DFT results

[transition-state theory on ωB97M-V//r2SCAN+rVV10] amorphous MoO3 with 4.1 OH per nm² (a model of molybdenum's native oxide), MoO2Cl2 adsorbed on a full inhibitor layer of ethanol (bound by EtOH + OH* → C2H5O* + H2O; 3.4 per nm²), less one molecule per cell,, 1.46 nm² cell, gas at 10 Pa (remark: not checked against measurements; one patch of a glass that a learned potential made; with estimated vibrations): log10 of the equilibrium site occupancy (fraction of sites) by the intact molecule at 400 °C, neglecting reactions = -8.8
[transition-state theory on rev-vdW-DF2//r2SCAN+rVV10] clean a-HfO₂ surface, MoO2Cl2 adsorbed on a full inhibitor layer of aniline (bound by aniline → C6H6N* + H*; 1.7 per nm²), in-plane cell area 1.19 nm², pressure of the gas 10 Pa (remark: not checked against measurements; one patch of a glass that a learned potential made; with estimated vibrations): log10 of the equilibrium site occupancy (fraction of sites) by the intact molecule at 400 °C, neglecting reactions = -4.1
[transition-state theory on optB88-vdW//r2SCAN+rVV10] clean W(110), H2 adsorbed on a full inhibitor layer of pyrrole (bound by pyrrole → C4H4N* + ½ H2; 4.7 per nm²), in-plane cell area 1.48 nm², pressure of the gas 10 Pa (remark: r2SCAN+rVV10 missed its lab check on layers' densities and losses): log10 of the equilibrium site occupancy (fraction of sites) by the intact molecule at 250 °C, neglecting reactions = -10.4
[transition-state theory on HSE06-D3(BJ)//r2SCAN+rVV10] wurtzite CoO(0001) with 5.7 bridging OH per nm² (a model of native cobalt oxide), bis(cyclopentadienyl)dimethylhafnium adsorbed, in-plane cell area 1.40 nm², pressure of the gas 10 Pa (remark: not checked against measurements): log10 of the equilibrium site occupancy (fraction of sites) by the intact molecule at 250 °C, neglecting reactions = -6.2
[transition-state theory on rev-vdW-DF2//r2SCAN+rVV10] bare TiN(100), trihydrido(trimethylamine)aluminium adsorbed, 1.16 nm² cell, gas at 10 Pa (remark: not checked against measurements; its electronic state is in doubt): log10 of the equilibrium site occupancy (fraction of sites) by the intact molecule at 250 °C, neglecting reactions = 0.0
[transition-state theory on optB88-vdW//r2SCAN+rVV10] clean Ru(0001), bis(ethylcyclopentadienyl)ruthenium adsorbed on a full inhibitor layer of benzenethiol (bound by PhSH → C6H5S* + ½ H2; 1.9 per nm²), in-plane cell area 1.57 nm², pressure of the gas 10 Pa (remark: not checked against measurements; with estimated vibrations): log10 of the equilibrium site occupancy (fraction of sites) by the intact molecule at 250 °C, neglecting reactions = -6.3
[transition-state theory on r2SCAN+rVV10] amorphous SiO₂ film surface with an areal OH density of 4.1/nm², MoCl5 adsorbed on a full inhibitor layer of benzoic acid (bound by PhCOOH + OH* → C7H5O2* + H2O; 3.4 per nm²), less one molecule per cell,, in-plane cell area 1.45 nm², pressure of the gas 10 Pa (remark: not checked against measurements; one patch of a glass that a learned potential made; the slab has a lower form; with estimated vibrations): log10 of the equilibrium site occupancy (fraction of sites) by the intact molecule at 400 °C, neglecting reactions = -4.7
[transition-state theory on r2SCAN+rVV10] clean Cu(111), (1-ethyl-1,4-cyclohexadiene)(ethylbenzene)ruthenium adsorbed on a full inhibitor layer of aniline (bound by aniline → C6H6N* + ½ H2; 5.4 per nm²), in-plane cell area 1.48 nm², pressure of the gas 10 Pa (remark: not checked against measurements; with estimated vibrations): log10 of the equilibrium site occupancy (fraction of sites) by the intact molecule at 250 °C, neglecting reactions = -9.5